DFT results

crystal	symmetry	system	theory	remark	result
wurtzite AlN	P63mc	Ge on Al's site next to a vacancy of N, charge -1, spin 1/2, about Cs symmetry, nucleus: N with 4 Al at 1.89 to 1.98 Å, 1.98 Å from the atom with the most spin, mean of 2 alike	r2SCAN on HSE06 geometries	this charge is never the stable one	quadrupole coupling eQVzz/h of ¹⁴N 0.46 MHz; net spin on the atom (in its Voronoi cell) 0.036 electrons
beta-N4Si3	-	Hg replacing Si, charge 0, spin 1, about Cs symmetry, nucleus: N with 2 Si at 1.71 Å and 1 Hg at 2.16 Å, 3.15 Å from the atom with the most spin	r2SCAN on HSE06 geometries	-	quadrupole coupling eQVzz/h of ¹⁴N 3.68 MHz; net spin on the atom (in its Voronoi cell) 0.472 electrons
zinc-blende BN	-	Co replacing B, charge +1, spin 1/2, about Cs symmetry, nucleus: N with 3 B at 1.52 to 1.57 Å and 1 Co at 1.74 Å, 1.74 Å from the atom with the most spin	r2SCAN on HSE06 geometries	-	quadrupole coupling eQVzz/h of ¹⁴N -0.73 MHz; net spin on the atom (in its Voronoi cell) 0.104 electrons
wurtzite GaN	P63mc	Al on Ga's site next to Zn on Ga's site, charge 0, spin 1/2, about C1 symmetry, nucleus: N with 3 Ga at 1.91 to 1.95 Å and 1 Zn at 1.98 Å, 3.34 Å from the atom with the most spin	PBEsol on HSE06 geometries	the sign means little, as η is near 1	quadrupole coupling eQVzz/h of ¹⁴N -0.72 MHz
ferroelectric orthorhombic HfO2	-	N replacing O complexed with Si replacing Hf, charge 0, spin 1/2, on the O site with 3 Hf at a mean 2.10 Å, about C1 symmetry, nucleus: N with 1 Si at 1.83 Å and 2 Hf at 2.24 to 2.29 Å, part of the defect and with the most spin	r2SCAN on HSE06 geometries	this charge is never the stable one; the electron may be partly the host's own	quadrupole coupling eQVzz/h of ¹⁴N 4.77 MHz; net spin on the atom (in its Voronoi cell) 0.833 electrons